r2SCAN run on monoclinic SrAs2P (C2/m) finished: computed band gap = 0.00 eV